| Crystal | Space group | Theory | Result | measured |
|---|---|---|---|---|
| AcV$_3$(BO$_3$)$_4$ | R3 | r2SCAN+U shifted to the HSE06 gap | zero-frequency electronic refractive index 1.88; ion-clamped dielectric constant 3.55; n at 589 nm 1.92; zero-frequency electronic birefringence Δn(0) 0.074; optical anisotropy Δn (589 nm) 0.077; constringence 26 | - |
| LaMoBO$_6$ | P2$_1$/c | r2SCAN shifted to the HSE06 gap | zero-frequency electronic refractive index 2.01; ion-clamped dielectric constant 4.02; n at 589 nm 2.05; zero-frequency electronic birefringence Δn(0) 0.015; optical anisotropy Δn (589 nm) 0.016; constringence 32 | - |
| C$_{14}$H$_9$O$_{10}$S$_2$Yb | P-1 | r2SCAN+rVV10 shifted to the HSE06 gap | zero-frequency electronic refractive index 1.74; ion-clamped dielectric constant 3.04; n at 589 nm 1.78; zero-frequency electronic birefringence Δn(0) 0.299; optical anisotropy Δn (589 nm) 0.328; constringence 31 | - |
| AuV$_2$O$_6$ | Ibam | r2SCAN+U shifted to the HSE06 gap | zero-frequency electronic refractive index 2.42; ion-clamped dielectric constant 5.84; zero-frequency electronic birefringence Δn(0) 0.372; optical anisotropy Δn (589 nm) 1.861; E$_{onset}$ (direct absorption, α = 1/μm) 1.72 eV; calculated absorption onset relative to the band gap 0.09 eV | - |
| LiRaGaF$_6$ | P312 | r2SCAN shifted to the HSE06 gap | zero-frequency electronic refractive index 1.45; ion-clamped dielectric constant 2.11; n at 589 nm 1.46; zero-frequency electronic birefringence Δn(0) 0.009; optical anisotropy Δn (589 nm) 0.010; constringence 100 | - |
| Mg$_3$SnTe$_4$ | I-42m | r2SCAN+rVV10 shifted to the HSE06 gap | zero-frequency electronic refractive index 2.60; ion-clamped dielectric constant 6.74; n at 589 nm 3.50; zero-frequency electronic birefringence Δn(0) 0.073; optical anisotropy Δn (589 nm) 0.581; E$_{onset}$ (direct absorption, α = 1/μm) 2.10 eV | - |
| NiP$_2$TeO$_8$ | P-1 | r2SCAN+U shifted to the HSE06 gap | zero-frequency electronic refractive index 1.78; ion-clamped dielectric constant 3.15; n at 589 nm 1.80; zero-frequency electronic birefringence Δn(0) 0.105; optical anisotropy Δn (589 nm) 0.115; constringence 38 | - |
| Ba4 Ce1 O12 Pd3 | C2/m | r2SCAN shifted to the HSE06 gap | zero-frequency electronic refractive index 2.34; ion-clamped dielectric constant 5.48; n at 589 nm 2.46; zero-frequency electronic birefringence Δn(0) 0.147; optical anisotropy Δn (589 nm) 0.172; constringence 14 | - |
| AmBr2F | Cm | r2SCAN+rVV10 shifted to the HSE06 gap | zero-frequency electronic refractive index 1.93; ion-clamped dielectric constant 3.73; n at 589 nm 2.02; zero-frequency electronic birefringence Δn(0) 0.037; optical anisotropy Δn (589 nm) 0.084; E$_{onset}$ (direct absorption, α = 1/μm) 2.55 eV | - |
| KCo$_2$PdBr$_8$ | P-1 | r2SCAN+U+rVV10 shifted to the HSE06 gap | zero-frequency electronic refractive index 2.39; ion-clamped dielectric constant 5.69; n at 589 nm 2.43; zero-frequency electronic birefringence Δn(0) 0.156; optical anisotropy Δn (589 nm) 0.381; E$_{onset}$ (direct absorption, α = 1/μm) 1.19 eV | - |
| cubic KSbF$_6$ | - | r2SCAN shifted to the HSE06 gap | zero-frequency electronic refractive index 1.39; ion-clamped dielectric constant 1.94; n at 589 nm 1.40; constringence 93; E$_{onset}$ (direct absorption, α = 1/μm) 8.19 eV; calculated absorption onset relative to the band gap 0.40 eV | - |
| SrW$_2$O$_6$ | C2/m | r2SCAN+U shifted to the HSE06 gap | zero-frequency electronic refractive index 2.14; ion-clamped dielectric constant 4.58; n at 589 nm 2.53; zero-frequency electronic birefringence Δn(0) 0.392; optical anisotropy Δn (589 nm) 0.982; E$_{onset}$ (direct absorption, α = 1/μm) 1.94 eV | - |
| Cs2RbCeCl6 | Fm-3m | r2SCAN+U shifted to the HSE06 gap | zero-frequency electronic refractive index 1.52; ion-clamped dielectric constant 2.33; n at 589 nm 1.54; constringence 59; E$_{onset}$ (direct absorption, α = 1/μm) 5.82 eV; calculated absorption onset relative to the band gap 1.30 eV | - |
| PbAc$_2$CoO$_6$ | P2$_1$/c | r2SCAN+U shifted to the HSE06 gap | zero-frequency electronic refractive index 2.21; ion-clamped dielectric constant 4.87; n at 589 nm 2.31; zero-frequency electronic birefringence Δn(0) 0.017; optical anisotropy Δn (589 nm) 0.015; E$_{onset}$ (direct absorption, α = 1/μm) 2.88 eV | - |
| RaZrN$_2$ | P4/nmm | r2SCAN shifted to the HSE06 gap | zero-frequency electronic refractive index 2.53; ion-clamped dielectric constant 6.42; n at 589 nm 2.85; zero-frequency electronic birefringence Δn(0) 0.111; optical anisotropy Δn (589 nm) 0.100; E$_{onset}$ (direct absorption, α = 1/μm) 2.04 eV | - |
| Ce$_2$Th$_3$O$_9$ | I-4m2 | r2SCAN+U shifted to the HSE06 gap | zero-frequency electronic refractive index 2.07; ion-clamped dielectric constant 4.28; n at 589 nm 2.32; zero-frequency electronic birefringence Δn(0) 0.074; optical anisotropy Δn (589 nm) 0.411; E$_{onset}$ (direct absorption, α = 1/μm) 1.98 eV | - |
| Na$_3$PmEr$_2$S$_6$ | C2/m | r2SCAN shifted to the HSE06 gap | zero-frequency electronic refractive index 2.22; ion-clamped dielectric constant 4.92; n at 589 nm 2.32; zero-frequency electronic birefringence Δn(0) 0.117; optical anisotropy Δn (589 nm) 0.145; constringence 15 | - |
| LiSbAt$_4$ | C2/m | r2SCAN+rVV10 shifted to the HSE06 gap | zero-frequency electronic refractive index 2.98; ion-clamped dielectric constant 8.88; n at 589 nm 3.91; zero-frequency electronic birefringence Δn(0) 0.072; optical anisotropy Δn (589 nm) 0.683; E$_{onset}$ (direct absorption, α = 1/μm) 1.65 eV | - |
| MnTe2O5 | P42/nbc | r2SCAN+U shifted to the HSE06 gap | zero-frequency electronic refractive index 2.00; ion-clamped dielectric constant 4.00; n at 589 nm 2.06; zero-frequency electronic birefringence Δn(0) 0.154; optical anisotropy Δn (589 nm) 0.173; constringence 26 | - |
| RbKNa$_2$Se$_2$ | P4mm | r2SCAN+rVV10 shifted to the HSE06 gap | zero-frequency electronic refractive index 1.93; ion-clamped dielectric constant 3.71; n at 589 nm 2.02; zero-frequency electronic birefringence Δn(0) 0.027; optical anisotropy Δn (589 nm) 0.031; constringence 12 | - |
| NaCaAlCl$_6$ | P312 | r2SCAN+rVV10 shifted to the HSE06 gap | zero-frequency electronic refractive index 1.69; ion-clamped dielectric constant 2.85; n at 589 nm 1.71; zero-frequency electronic birefringence Δn(0) 0.022; optical anisotropy Δn (589 nm) 0.024; constringence 48 | - |
| CaFeZn$_2$H$_8$ | P-3 | r2SCAN shifted to the HSE06 gap | zero-frequency electronic refractive index 2.22; ion-clamped dielectric constant 4.92; n at 589 nm 2.29; zero-frequency electronic birefringence Δn(0) 0.009; optical anisotropy Δn (589 nm) 0.009; constringence 23 | - |
| HoHS | P-6m2 | r2SCAN shifted to the HSE06 gap | zero-frequency electronic refractive index 2.61; ion-clamped dielectric constant 6.81; n at 589 nm 2.76; zero-frequency electronic birefringence Δn(0) 0.030; optical anisotropy Δn (589 nm) 0.059; E$_{onset}$ (direct absorption, α = 1/μm) 3.05 eV | - |
| LaGa(PO$_4$)$_2$ | P-3 | r2SCAN shifted to the HSE06 gap | zero-frequency electronic refractive index 1.70; ion-clamped dielectric constant 2.89; n at 589 nm 1.71; zero-frequency electronic birefringence Δn(0) 0.012; optical anisotropy Δn (589 nm) 0.012; constringence 79 | - |
| Ca(OH)2 | C2/c | r2SCAN shifted to the HSE06 gap | zero-frequency electronic refractive index 1.63; ion-clamped dielectric constant 2.65; n at 589 nm 1.64; zero-frequency electronic birefringence Δn(0) 0.011; optical anisotropy Δn (589 nm) 0.011; constringence 60 | Ca(OH)2 (P-3m1): refractive index = 1.57; Ca(OH)2 (portlandite, P-3m1): size of the birefringence = 0.029 (optically negative) |
| K$_2$SrHfH$_8$ | I-4 | r2SCAN shifted to the HSE06 gap | zero-frequency electronic refractive index 1.82; ion-clamped dielectric constant 3.32; n at 589 nm 1.88; zero-frequency electronic birefringence Δn(0) 0.011; optical anisotropy Δn (589 nm) 0.006; constringence 20 | - |
| C$_4$H$_8$ClLiO$_2$ | P2$_1$2$_1$2$_1$ | r2SCAN+rVV10 shifted to the HSE06 gap | zero-frequency electronic refractive index 1.56; ion-clamped dielectric constant 2.43; n at 589 nm 1.57; zero-frequency electronic birefringence Δn(0) 0.027; optical anisotropy Δn (589 nm) 0.027; constringence 66 | - |
| Rb$_4$KReO$_6$ | C2/m | r2SCAN shifted to the HSE06 gap | zero-frequency electronic refractive index 1.92; ion-clamped dielectric constant 3.68; n at 589 nm 1.99; zero-frequency electronic birefringence Δn(0) 0.015; optical anisotropy Δn (589 nm) 0.017; constringence 16 | - |
| Ca$_3$CoIrO$_6$ | C2/c | r2SCAN+U shifted to the HSE06 gap | zero-frequency electronic refractive index 2.23; ion-clamped dielectric constant 4.98; n at 589 nm 1.93; zero-frequency electronic birefringence Δn(0) 0.208; optical anisotropy Δn (589 nm) 0.629; E$_{onset}$ (direct absorption, α = 1/μm) 1.74 eV | - |
| C12H12CoN10O2 | P21/c | r2SCAN+rVV10 shifted to the HSE06 gap | zero-frequency electronic refractive index 1.76; ion-clamped dielectric constant 3.09; n at 589 nm 1.79; zero-frequency electronic birefringence Δn(0) 0.418; optical anisotropy Δn (589 nm) 0.456; constringence 30 | - |
| NaBiCl$_4$ | C2/c | r2SCAN+rVV10 shifted to the HSE06 gap | zero-frequency electronic refractive index 1.88; ion-clamped dielectric constant 3.53; n at 589 nm 1.94; zero-frequency electronic birefringence Δn(0) 0.029; optical anisotropy Δn (589 nm) 0.032; constringence 21 | - |
| C$_8$H$_6$F$_8$N$_4$O$_8$ | P2$_1$/c | r2SCAN+rVV10 shifted to the HSE06 gap | zero-frequency electronic refractive index 1.56; ion-clamped dielectric constant 2.45; n at 589 nm 1.58; zero-frequency electronic birefringence Δn(0) 0.182; optical anisotropy Δn (589 nm) 0.194; constringence 51 | - |